formula	space group	method	result
ZrNi2Al5	I4/mmm	r2SCAN meta-GGA	reflection dip wavelength λ_dip 440 nm; reflectance at the dip 46 %
NiGe(BO3)2	R-3	r2SCAN+U	absolute difference between majority- and minority-spin VBM energies 0.13 eV; energy of the other spin channel's band edge above the conduction band minimum 0.56 eV
La2Co2SnSi	P4mm	r2SCAN meta-GGA	CIELAB lightness L* 72; a* value -1; yellowness (b*) 0.00; colour coordinate C* (CIELAB) 1
FeIr3	Pmmm	r2SCAN meta-GGA	mean atoms-in-molecules (AIM) basin volume for Fe 9.5 Å³; mean atoms-in-molecules (AIM) basin volume for Ir 15.2 Å³